Computed values

When C10H16N2O3Se4 in C2/c, #15 (with the lattice vectors of C10H16N2O3S4) is calculated with HSE06+D3(BJ), the lowest optical phonon frequency at Γ (imaginary shown as negative) is 16.77 1/cm. We ran PBEsol on MnB4 in Pnnm (+1.5% uniaxial strain along [001], other dimensions held) and found that its avg. NN distance rNN is 1.771 Å, its shortest bond length from Mn to its first coordination sphere is 2.005 Å and its first-shell Mn bond distance (max.) is 2.237 Å. We ran SevenNet-0 (machine-learned potential) on NaBrF in I4/mmm and found that its volume is 20.3 Å³ per atom. We ran vdW-DF3-opt2 on nitrosyl fluoride in P212121, #19 and found that its calculated direct band gap is 3.273 eV. When Ca3HfTiMnO9 in P3m1, #156 is calculated with PBEsol+SOC, the largest on-site spin moment is 2.623 Bohr magnetons and the maximum on-site orbital magnetic moment (absolute value) is 0.025 Bohr magnetons. When Ag7Pd2Sn2Sb in P-3m1 (at 12 GPa) is calculated with PBEsol, the volume is 16.3 Å³ per atom. When barium chromate in I41/a, #88 (external pressure of 5 GPa) is calculated with HSE06, the volumetric change is -6.488 %. When CaAuGa6 in P4/mmm, #123 is calculated with MS-PBEl (remark: doubtful: it includes the strain energy of another functional's geometry), the E_form is -0.36 eV/atom.